According to r2SCAN+U, KPu2O7 [Pm] has an avg. Bader charge (K) of 0.90 e, an avg. Bader charge (Pu) of 2.76 e and an avg. Bader charge (O) of -0.92 e. At the r2SCAN meta-GGA level, TiCoPtAl [F-43m] shows an avg. Bader charge (Ti) of 1.50 e, an avg. Bader charge (Co) of -0.57 e, an avg. Bader charge (Pt) of -2.78 e and an avg. Bader charge (Al) of 1.85 e. At the r2SCAN meta-GGA level, Ti2Zn2In [Cmmm] shows an avg. Bader charge (Ti) of 1.06 e, an avg. Bader charge (Zn) of -0.67 e and an avg. Bader charge (In) of -0.79 e. According to r2SCAN+U, liebenbergite (dinickel orthosilicate) has an avg. Bader charge (Ni) of 1.36 e, an avg. Bader charge (Si) of 3.29 e and an avg. Bader charge (O) of -1.50 e. According to r2SCAN meta-GGA, LiAcOTe [P4/nmm] has an avg. Bader charge (Li) of 0.87 e, an avg. Bader charge (Ac) of 2.17 e, an avg. Bader charge (O) of -1.45 e and an avg. Bader charge (Te) of -1.58 e. According to r2SCAN+rVV10, oxygen (O) [P42/mnm] has an avg. Bader charge (O) of 0.00 e. According to r2SCAN+rVV10, K2ZnPo2 [Ibam] has an avg. Bader charge (K) of 0.79 e, an avg. Bader charge (Zn) of 0.43 e and an avg. Bader charge (Po) of -1.00 e. At the r2SCAN meta-GGA level, Sc4CoAs [Pnma] shows an avg. Bader charge (Sc) of 1.30 e, an avg. Bader charge (Co) of -3.07 e and an avg. Bader charge (As) of -2.14 e. At the r2SCAN meta-GGA level, Pr7Co6Al7 [P4/mbm] shows an avg. Bader charge (Pr) of 1.19 e, an avg. Bader charge (Co) of -1.66 e and an avg. Bader charge (Al) of 0.23 e. At the r2SCAN meta-GGA level, EuGe2 [Cmmm] shows an avg. Bader charge (Eu) of 1.33 e and an avg. Bader charge (Ge) of -0.66 e. According to r2SCAN meta-GGA, YMg2Ru [Cmcm] has an avg. Bader charge (Y) of 1.43 e, an avg. Bader charge (Mg) of 1.19 e and an avg. Bader charge (Ru) of -3.81 e. At the r2SCAN meta-GGA level, LaYAuSi3 [Fmmm] shows an avg. Bader charge (La) of 1.51 e, an avg. Bader charge (Y) of 1.69 e, an avg. Bader charge (Au) of -1.59 e and an avg. Bader charge (Si) of -0.53 e. At the r2SCAN+rVV10 level, CaTiBi3 [Pbcm] shows an avg. Bader charge (Ca) of 1.38 e, an avg. Bader charge (Ti) of 1.18 e and an avg. Bader charge (Bi) of -0.86 e. At the r2SCAN meta-GGA level, Hf2FeCo2IrAl2 [P-4m2] shows an avg. Bader charge (Hf) of 1.51 e, an avg. Bader charge (Fe) of -1.43 e, an avg. Bader charge (Co) of -1.01 e, an avg. Bader charge (Ir) of -2.69 e and an avg. Bader charge (Al) of 1.56 e. According to r2SCAN meta-GGA, Ti5FeNi4 [P4/mmm] has an avg. Bader charge (Ti) of 1.29 e, an avg. Bader charge (Fe) of -1.25 e and an avg. Bader charge (Ni) of -1.30 e. At the r2SCAN+rVV10 level, C8H5NO8U [C2/c] shows an avg. Bader charge (N) of -1.36 e, an avg. Bader charge (H) of 0.24 e, an avg. Bader charge (U) of 3.08 e, an avg. Bader charge (C) of 0.78 e and an avg. Bader charge (O) of -1.15 e. According to r2SCAN meta-GGA, Na3ZrV2Se6 [C2/m] has an avg. Bader charge (Na) of 0.85 e, an avg. Bader charge (Zr) of 2.08 e, an avg. Bader charge (V) of 1.36 e and an avg. Bader charge (Se) of -1.23 e. According to r2SCAN+U, SrCuZn(PO4)2 [P-1] has an avg. Bader charge (Sr) of 1.71 e, an avg. Bader charge (Cu) of 1.30 e, an avg. Bader charge (Zn) of 1.42 e, an avg. Bader charge (P) of 3.87 e and an avg. Bader charge (O) of -1.52 e. At the r2SCAN meta-GGA level, Y4Pd12Cu [Im-3m] shows an avg. Bader charge (Y) of 1.78 e, an avg. Bader charge (Pd) of -0.60 e and an avg. Bader charge (Cu) of 0.05 e. At the r2SCAN meta-GGA level, Ba5In9 [Cmcm] shows an avg. Bader charge (Ba) of 1.17 e and an avg. Bader charge (In) of -0.65 e. According to r2SCAN meta-GGA, Y3(BO3)S3 [P-1] has an avg. Bader charge (Y) of 2.14 e, an avg. Bader charge (B) of 2.41 e, an avg. Bader charge (O) of -1.58 e and an avg. Bader charge (S) of -1.36 e. According to r2SCAN meta-GGA, HfFe4P2 [P42/mnm] has an avg. Bader charge (Hf) of 1.77 e, an avg. Bader charge (Fe) of 0.21 e and an avg. Bader charge (P) of -1.30 e. According to r2SCAN+rVV10, CsNaPb2I6 [R3] has an avg. Bader charge (Cs) of 0.84 e, an avg. Bader charge (Na) of 0.88 e, an avg. Bader charge (Pb) of 1.02 e and an avg. Bader charge (I) of -0.63 e. At the r2SCAN meta-GGA level, Ba2Mg5Zn12 [R-3m] shows an avg. Bader charge (Ba) of 1.14 e, an avg. Bader charge (Mg) of 1.41 e and an avg. Bader charge (Zn) of -0.77 e. According to r2SCAN+rVV10, Rb2CuAmCl6 [C2/m] has an avg. Bader charge (Rb) of 0.88 e, an avg. Bader charge (Cu) of 0.83 e, an avg. Bader charge (Am) of 1.86 e and an avg. Bader charge (Cl) of -0.74 e. At the r2SCAN+rVV10 level, CsCuZrSe3 [Cmcm] shows an avg. Bader charge (Cs) of 0.80 e, an avg. Bader charge (Cu) of 0.34 e, an avg. Bader charge (Zr) of 2.03 e and an avg. Bader charge (Se) of -1.06 e. At the r2SCAN+U level, RaGdMn2O5 [P4/mmm] shows an avg. Bader charge (Ra) of 1.59 e, an avg. Bader charge (Gd) of 2.16 e, an avg. Bader charge (Mn) of 1.58 e and an avg. Bader charge (O) of -1.38 e. At the r2SCAN+rVV10 level, C18H16CdN14O2 [P-1] shows an avg. Bader charge (Cd) of 1.36 e, an avg. Bader charge (C) of 0.39 e, an avg. Bader charge (O) of -1.26 e, an avg. Bader charge (N) of -0.69 e and an avg. Bader charge (H) of 0.24 e. According to r2SCAN meta-GGA, Na2MgPdH6 [P4/mmm] has an avg. Bader charge (Na) of 0.87 e, an avg. Bader charge (Mg) of 1.64 e, an avg. Bader charge (Pd) of -0.06 e and an avg. Bader charge (H) of -0.55 e. At the r2SCAN meta-GGA level, SrNi5As3 [Cmcm] shows an avg. Bader charge (Sr) of 1.40 e, an avg. Bader charge (Ni) of 0.03 e and an avg. Bader charge (As) of -0.51 e. According to r2SCAN meta-GGA, Ca3SbO6 [R-3] has an avg. Bader charge (Ca) of 1.60 e, an avg. Bader charge (Sb) of 3.05 e and an avg. Bader charge (O) of -1.31 e. At the r2SCAN meta-GGA level, CaGe3Se4 [Pm] shows an avg. Bader charge (Ca) of 1.49 e, an avg. Bader charge (Ge) of 0.70 e and an avg. Bader charge (Se) of -0.90 e.